Within HSE06, Nb_{i} in elemental silicon-I (net spin 2 μB at charge +1 and 1 μB at charge 0) (remark: the carrier changes its orbital on the way; from an extrapolated curve; such barriers missed their lab check, and real ones can be far lower) is found to have a classical electron-capture energy barrier from the crossing of the configuration-coordinate curves, initial charge +1 of 0.76 eV and a classical activation energy for hole capture at charge 0, from the CC diagram of 1.01 eV.
Within HSE06, P on Al's site in α-Al2O3 [R-3c] (net spin 1 μB at charge +1 and 0 μB at charge 0) (remark: one charge is never the lowest (negative U); such barriers missed their lab check, and real ones can be far lower) is found to have a classical electron-capture energy barrier from the crossing of the configuration-coordinate curves, initial charge +1 of 0.50 eV, a Marcus barrier for electron capture in charge state +1 of 0.54 eV, a classical activation energy for hole capture at charge 0, from the CC diagram of 1.49 eV and a nonradiative hole capture barrier in the Marcus approximation, charge state 0 before capture of 0.96 eV.
Within HISS, a vacancy of Ge in zinc-blende SiGe [F-43m] (an ordered alloy, net spin 1 μB at charge -1 and 2 μB at charge -2) (remark: the same atoms are lower as another defect; the spin is unsure; a lower electronic state was found; from an extrapolated curve; such barriers missed their lab check, and real ones can be far lower) is found to have a classical activation energy for hole capture at charge -2, from the CC diagram of 0.86 eV.
Within r2SCAN, C on O's site in beta-Ga2O3 [C2/m] (on the O site with 3 Ga neighbours at a mean 1.91 Å, net spin 1 μB at charge +3 and 0 μB at charge +2, in a metastable form at charge +3) (remark: it has rearranged away from the named sites; one charge is never the lowest (negative U); such barriers missed their lab check, and real ones can be far lower) is found to have a classical electron-capture energy barrier from the crossing of the configuration-coordinate curves, initial charge +3 of 0.15 eV and a Marcus barrier for electron capture in charge state +3 of 0.19 eV.
Within HSE06, H_{i}-V_{Ga} in hexagonal gallium mononitride (net spin 1 μB at charge +1 and 2 μB at charge 0) (remark: the spin is unsure; may be a broken-symmetry spin state; from an extrapolated curve; such barriers missed their lab check, and real ones can be far lower) is found to have a classical activation energy for hole capture at charge 0, from the CC diagram of 0.00 eV.
Within DD-r2SCAN, V_{C}-Ti_{Si} in 4H-carborundum [No. 186] (on the hexagonal site of C and the quasi-cubic site of Si, net spin 1 μB at charge +1 and 0 μB at charge 0) (remark: the spin is unsure; a lower electronic state was found; from an extrapolated curve; such barriers missed their lab check, and real ones can be far lower) is found to have a classical electron-capture energy barrier from the crossing of the configuration-coordinate curves, initial charge +1 of 1.48 eV.
Ti_{Hf} in baddeleyite-type hafnium(IV) oxide (net spin 1 μB at charge +1 and 0 μB at charge 0) was studied in HSE06 (remark: the host also self-traps holes; from an extrapolated curve; such barriers missed their lab check, and real ones can be far lower), where its classical activation energy for hole capture at charge 0, from the CC diagram equals 0.14 eV and its nonradiative hole capture barrier in the Marcus approximation, charge state 0 before capture equals 0.16 eV.
Within DD-r2SCAN, interstitial F next to interstitial H in α-quartz SiO2 [P3221] (net spin 1 μB at charge +1 and 0 μB at charge 0, in a metastable form at charge +1) (remark: from an extrapolated curve; such barriers missed their lab check, and real ones can be far lower) is found to have a classical activation energy for hole capture at charge 0, from the CC diagram of 0.00 eV and a nonradiative hole capture barrier in the Marcus approximation, charge state 0 before capture of 0.02 eV.
Within HSE06, V_{O}-N_{O} in indium gallium zinc oxide [No. 10] (with its cations ordered, on the O site with 2 Ga + 2 Zn neighbours at a mean 1.99 Å and the O site with 2 Ga + 2 Zn neighbours at a mean 2.03 Å, net spin 1 μB at charge 0 and 0 μB at charge -1) (remark: one charge is never the lowest (negative U); from an extrapolated curve; such barriers missed their lab check, and real ones can be far lower) is found to have a classical activation energy for hole capture at charge -1, from the CC diagram of 0.85 eV.
Within r2SCAN, Bi_{In} in bixbyite diindium trioxide [No. 206] (on the In site with 6 O neighbours at a mean 2.19 Å, net spin 0 μB at charge +2 and 1 μB at charge +1, in a metastable form at charge +2) (remark: the host also self-traps holes; such barriers missed their lab check, and real ones can be far lower) is found to have a classical activation energy for hole capture at charge +1, from the CC diagram of 0.01 eV.
V_{N} in beta-trisilicon tetranitride (on the N site with 3 Si neighbours at a mean 1.74 Å, net spin 1 μB at charge -2 and 0 μB at charge -3) was studied in DD-r2SCAN (remark: a lower electronic state was found; such barriers missed their lab check, and real ones can be far lower), where its classical electron-capture energy barrier from the crossing of the configuration-coordinate curves, initial charge -2 equals 0.01 eV and its Marcus barrier for electron capture in charge state -2 equals 0.01 eV.
Within DD-r2SCAN, O_{Ge} in α-germanium (net spin 1 μB at charge -1 and 0 μB at charge -2) (remark: it has rearranged away from the named sites; such barriers missed their lab check, and real ones can be far lower) is found to have a classical electron-capture energy barrier from the crossing of the configuration-coordinate curves, initial charge -1 of 0.00 eV, a Marcus barrier for electron capture in charge state -1 of 0.00 eV and a nonradiative hole capture barrier in the Marcus approximation, charge state -2 before capture of 0.40 eV.
Si on Zr's site in monoclinic ZrO2 [P21/c] (net spin 1 μB at charge +1 and 0 μB at charge 0, in a metastable form at charge 0) was studied in HISS (remark: it has rearranged away from the named sites; such barriers missed their lab check, and real ones can be far lower), where its classical electron-capture energy barrier from the crossing of the configuration-coordinate curves, initial charge +1 equals 1.52 eV and its Marcus barrier for electron capture in charge state +1 equals 1.31 eV.